DFT results

## Ta₄N₃ (I4/mmm), Naᵢ diffusion, vacancy-ordered B1 superstructure
RPBE on r2SCAN geometries results
remark: not checked against measurements
migration barrier within the (001) plane: 2.15 eV
barrier to long-range 3D migration: 2.57 eV
dissolution energy of Na at the rate-limiting saddle point (reference: bulk sodium): 10.86 eV

## α-quartz SiO₂, nitrogen–hafnium complex (N_O–Hf_Si), charge +1, spin 1, about C1 symmetry, nucleus: O with 1 Si at 1.61 Å and 1 Hf at 1.88 Å, 2.86 Å from the atom with the most spin
r2SCAN on HSE06 geometries results
C_Q(¹⁷O): -2.40 MHz
Voronoi spin population of the atom: 0.020 electrons

## near-interface Ge dangling-bond defect backed by one Ge and two Si at SiO₂ on relaxed Si₀.₂₅Ge₀.₇₅(001), 0.9 Å into the Si0.25Ge0.75 from interface 1, total charge 0, reaction: Ge• + H2O → Ge-OH + H
HISS results
remark: one path at one site in one model; the released atom ends up bonded, not free; not checked against measurements
initial-state energy on the reaction path, measured from the bare neutral dangling bond and isolated H₂O: -0.07 eV
energy at the top of the minimum-energy path relative to the unreacted neutral dangling bond and isolated H₂O: 1.22 eV

## monoclinic HfO₂ (P2₁/c), hydrogen–tantalum complex (Hᵢ–Ta_Hf), overall spin moment 0 μB when the defect charge is +2, 1 μB when it is +1, metastable arrangement when it is +1
DFT-HSE06 results
remark: one charge is never the lowest (negative U); the pair isn't bound at some charges
(+/2+) defect level above the top of the valence band: 4.38 eV
(+/2+) defect level below the bottom of the conduction band: 1.34 eV

## 4H-SiC (P63mc) with V on 2.78% of the C sites (1.3×10²¹ cm⁻³), periodic array of neutral dopants, site beside 4 Si (hexagonal), at the undoped r2SCAN lattice, site symmetry m, no spin-orbit coupling
TASK on r2SCAN geometries results
remark: not checked against measurements; another form is close in energy, and other methods may prefer it
computed mean energy of the lowest majority-spin V d gap level relative to the VBM: 0.45 eV
computed bottom of the lowest majority-spin V d level in the gap (above the valence band edge): 0.27 eV
computed top of the lowest V d in-gap level, majority spin, above the VBM: 0.61 eV
filling of the lowest in-gap V d level (majority spin): 100 %
share on V of the lowest majority-spin V d level in the gap: 49 %

## gallium zinc oxide (amorphous, 2 Ga per 1 Zn), O atom (bonded to 1 Ga and 2 Zn; 2.72 Å from the defect) at an O vacancy holding one H (charge +1; as H on metal; the missing O was bonded to 2 Ga and 1 Zn; nearest metals Ga at 1.8 Å, Zn at 2.1 Å, Ga at 2.7 Å, Ga at 3.6 Å and Ga at 3.6 Å)
DFT-r2SCAN results
remark: not checked against measurements; a learned potential made the glass; without the cell's charged background, about 0.2 eV higher per unit of positive charge; with the core hole its sign may differ
O 1s binding energy shift without final-state effects, relative to the O average in the defect-free film: -0.60 eV
initial-state chemical shift of the O 1s XPS binding energy from the same atom's defect-free value: 0.14 eV

## aqueous-phase scission of the germanium–oxygen bond in Ge(OH)₃-OGe(OH)₃ (a molecular model for GeO₂) by the F⁻ ion, plus 4 explicit H2O, etchant conc. 1 M, proceeding associatively on a path other than the lowest found
r2SCAN-D4/SMD//B3LYP-D4 results
remark: this method missed its lab check
largest free energy barrier at 25 °C measured from the reactants or any preceding minimum: 59.1 kJ/mol

## 3C-SiC, manganese substitutional on silicon (Mn_Si), 3C polytype, charge 0, spin 3/2, about Cs symmetry, nucleus: C with 3 Si at 1.87 to 1.89 Å and 1 Mn at 1.97 Å, 1.97 Å from the atom with the most spin, mean of 2 alike
DD-PBE0 on HSE06 geometries results
isotropic ¹³C hyperfine coupling constant: -17.8 MHz
dipolar ¹³C hyperfine coupling constant T (A∥ = a_iso + 2T): -3.50 MHz
Voronoi spin population of the atom: -0.123 electrons

## the aqueous cleavage of the Zr-O bond of Zr(OSiH3)2(OH)-OSiH3 (a cluster model of a silicate of Zr) by water, 3 further explicit waters, in pure water, hydrolysis
PBE0-D3(BJ)/SMD//B3LYP-D4 results
remark: this method missed its lab check; includes the metal's uptake of water; the metal may hold too few waters; forms with a further bridge, which can be much lower, were left out
G_rel of the reactant complex (RC) at 25 °C, with the infinitely separated reactants set to zero: -15.5 kJ/mol
Gibbs energy of the activated complex for zirconium–oxygen bond rupture minus that of the isolated reactants at 25 °C: 26.7 kJ/mol
Gibbs free energy change from the separated reactants to the product complex at 25 °C: 2.0 kJ/mol

## gallium zinc oxide (amorphous, 1 Ga per 1 Zn), Zn atom (neighbours O at 1.94, 1.96, 1.96 and 1.96 Å; nearest metal Ga at 3.11 Å; 3.59 Å from the defect) at an O vacancy (charge +2; the missing O was bonded to 2 Ga and 1 Zn; nearest metals Ga at 2.0 Å, Ga at 2.1 Å, Zn at 2.1 Å, Ga at 2.2 Å and Ga at 3.2 Å)
LAK on r2SCAN geometries results
remark: such values missed their lab check; a learned potential made the glass; includes a lasting rearrangement of the glass
C_Q(⁶⁷Zn): -9.5 MHz
quadrupolar asymmetry parameter η_Q: 0.54

## diamond cubic Si (Fd3̄m), nickel–selenium complex (Niᵢ–Se_Si), q = +1, S = 1/2, approximate Cs symmetry
PBEsol on HSE06 geometries results
remark: probably depends on the cell's size
summed spin population Σρ(Ni): 0.08 electrons
summed spin population Σρ(Se): 0.05 electrons
summed spin population Σρ(Si): 0.87 electrons

## splitting of surface-bound SiHCl₃ into adsorbed SiCl₃ and one hydrogen adatom on the silicon-terminated (112) face of tetragonal WSi₂ precovered with 12.9 oxygen atoms per square nanometer, 1.24 nm² of surface per periodic cell
harmonic transition-state theory on r2SCAN+rVV10//rev-vdW-DF2 results
remark: the same calculation in rev-vdW-DF2 missed its lab check on clean surfaces' barriers; the surface itself rearranges; may include a further rebuilding of the surface
200 °C forward rate constant, log10(k/s⁻¹): 0.1
300 °C forward rate constant, log10(k/s⁻¹): 2.3
400 °C forward rate constant, log10(k/s⁻¹): 3.9
lg(k_rev/s⁻¹) at 300 °C, site-normalised, unit coverages: -1.5
common logarithm of the reaction probability per surface collision from the gas phase at 300 °C, layer blocking not included: -9.4

## GaSb (F4̄3m), under uniaxial tension along [110], all other stress components relaxed
DFT-r2SCAN results
true tensile stress at 15% strain: 8.45 GPa
true tensile stress at 17.5% strain: 9.05 GPa
true tensile stress at 20% strain: 9.38 GPa
true tensile stress at 20.6% strain: 9.37 GPa
true tensile stress at 21.2% strain: 9.38 GPa
true tensile stress at 22.5% strain: 9.41 GPa

## near-interface Ge dangling-bond defect backed by one Ge and two Si at SiO₂ on relaxed Si₀.₅Ge₀.₅(001), 0.5 Å into the Si0.5Ge0.5 from interface 2, total charge -1, reaction: Ge-H + H in a bond of the channel → bare Ge + H2
r2SCAN + harmonic transition-state theory results
remark: one path at one site in one model; the bonds that change differ from those named; may include a change elsewhere in the stack; only H's modes are counted; no tunnelling; the same calculation in HSE06 missed its lab check
forward-rate isotope ratio, H over D, at T = 125 °C: 3.2
forward-rate isotope ratio, H over D, at T = 400 °C: 2.1
reverse H/D kinetic isotope effect at 125 °C: 2.8
reverse H/D kinetic isotope effect at 400 °C: 2.4

## stepped Nb(110) with a close-packed step and a single Nb adatom
transition-state theory on r2SCAN+rVV10 with PBEsol's prefactor results
remark: this method missed its lab check on barriers; the program warned about an electronic state; the slab's magnetism may be an artefact
rate constant k(25 °C) per path for descent of the step by hopping: 4.9e-15 s⁻¹
rate constant k(100 °C) per path for descent of the step by hopping: 1.1e-09 s⁻¹
rate constant k(250 °C) per path for descent of the step by hopping: 0.0015 s⁻¹
rate constant k(400 °C) per path for descent of the step by hopping: 3.8 s⁻¹

## a Mo vacancy near the interface of amorphous SiO2 on monolayer MoS2, 3.1 Å into the monolayer MoS2 from interface 2, at a site bonded to 6 S
HISS results
remark: one site in one model; the carrier is trapped on other atoms nearby; the same calculation in HSE06 missed its lab check
ε(-1/-2) − E_VBM (monolayer MoS₂): 1.59 eV

## α-Al₂O₃(0001), initially bare, with O replaced by 2 F at 2.9 per nm², recoil ejection of F from the surface, individual trajectory of fluorine recoiling perpendicularly outward from 0.32 Å below the slab's highest atom, initial kinetic energy 10.07 eV, 2 F–Al bonds to the surface, 0 K, 1.37 nm² cell
r2SCAN molecular dynamics results
remark: the fragment may still share charge with the slab where its flight was stopped
potential energy gain after 5.44 fs: 1.26 eV
potential energy gain after 11.45 fs: 3.16 eV
potential energy gain after 17.13 fs: 4.43 eV
potential energy gain after 24.88 fs: 5.53 eV
potential energy gain after 33.71 fs: 6.25 eV
potential energy gain after 41.86 fs: 6.69 eV

## amorphous In2O3, In atom (neighbours O at 2.09, 2.11, 2.21, 2.23, 2.30 and 2.42 Å; nearest metal In at 3.06 Å; 4.39 Å from the defect) at an O vacancy holding one H (charge 0; as H on metal; the missing O was bonded to 4 In; nearest metals In at 2.4 Å, In at 2.5 Å, In at 2.5 Å, In at 2.5 Å and In at 2.6 Å)
LAK on r2SCAN geometries results
remark: not checked against measurements; a learned potential made the glass; it may ionize in a larger cell; the isotropic part lacks core polarization; this form is never the stable one in HSE06
isotropic ¹¹⁵In HFCC: 73.0 MHz
smallest-magnitude principal value of the ¹¹⁵In hyperfine tensor: 70.2 MHz
¹¹⁵In hyperfine coupling tensor principal component (intermediate in magnitude): 70.4 MHz
¹¹⁵In hyperfine interaction along the principal axis of strongest coupling: 78.4 MHz

## the aqueous equilibrium [Co(C4H4O6)(H2O)4]⁺ ⇌ [Co(C4H3O6)(H2O)3] + H2O + H⁺, ligand, in any protonation state: L-tartrate
LC-ωPBE-D3(BJ)/SMD//B3LYP-D4 with no outer waters and a literature proton hydration energy results
remark: the same calculation in ωB97M-V/SMD missed its lab check; the method's mean absolute error on like measurements is 4.1 log units
−log₁₀ K_a (T = 25 °C): -2.1

## wurtzite AlN, tungsten substitutional on aluminum (W_Al), charge state +2, 1 unpaired electron, free-carrier scattering neglected, defect concentration 1×10²⁰ cm⁻³, directionally averaged
HSE06 (partly with r2SCAN force constants) + T-matrix and Boltzmann transport results
remark: the same calculation in r2SCAN missed its lab check on dopants that give free carriers; the defect's scattering is probably a little low; leaves out scattering by the defect's spin or reorientation; from a small supercell, whose images affect the defect strongly; the force constants are rough
κ_L at 200 K: 110 W/m·K
κ_L at 400 K: 77.6 W/m·K
κ_L at 600 K: 60.1 W/m·K

## cubic Y₂O₃ (Ia3̄), Tiᵢ diffusion, path: the lowest for long-range travel, charge +2
DFT-r2SCAN results
remark: the supercell may bias an open shell's anisotropy; not checked against measurements
biaxial strain sensitivity of the activation energy for migration, (001) plane, tension positive, signed minimum over orientations: -92 meV/%
rate of change of the diffusion barrier with equibiaxial tensile strain in the (001) plane, highest value over orientations: 18 meV/%
smallest signed change in migration barrier per unit tensile strain over all orientations, uniaxial stress along [110]: -97 meV/%
max. dE_m/dε over orientations (uniaxial stress ∥ [110], tensile ε > 0): 65 meV/%

## Al(CH₃CH(CH₂)CH₃)2Cl(ads) on aluminum/ruthenium-terminated RuAl(110)
detailed balance with unit sticking on rev-vdW-DF2 results
remark: this method missed its lab check on binding energies
common logarithm of the desorption rate coefficient k_des in s⁻¹ at 200 °C: -8.0
common logarithm of the desorption rate coefficient k_des in s⁻¹ at 300 °C: -3.2
common logarithm of the desorption rate coefficient k_des in s⁻¹ at 400 °C: 0.2

## (0001) face of wurtzite-structure ZnO after hydroxylation, carrying 5.6 OH bridges per nm², surface Zn atom (bonded to 3 O, and to O of the adsorbate; 1.4 Å below the adsorbate-free surface's top heavy atom; one of 2 alike) beside the adsorbed product of the step OH* + HCOOH → O2CH* + H2O, coverage 0.92 × 10¹⁴ cm⁻²
r2SCAN on r2SCAN+rVV10 geometries results
remark: the slab has an unscreened polarization field; the product may have lower forms
initial-state Bader charge of Zn (no core hole): 1.29 e
atoms-in-molecules (AIM) charge on Zn with the core vacancy present and its charge counted: 1.89 e
highest minus lowest initial-state Zn 2p3/2 core-level shift (CLS) among like atoms: 0.27 eV

## reaction Co(acac)2(g) + 2 SiH4(g) → CoSi2(s) + 2 CH3CCH(g) + 2 HCHO(g) + 2 CO(g) + 5 H2(g), acac: acetylacetonate
RPBE//rev-vdW-DF2 results
remark: this method missed its lab check, putting depositions too far uphill
ΔE_elec of reaction: 5.80 eV
reaction free energy at 200 °C with each gas at 1 bar: -0.56 eV
reaction free energy at 300 °C with each gas at 1 bar: -1.71 eV
reaction free energy at 400 °C with each gas at 1 bar: -2.86 eV